## PdNiGeSi (P21/m), (001) surface, 18.0 Å film
GGA-PBE results
work function: 4.56 eV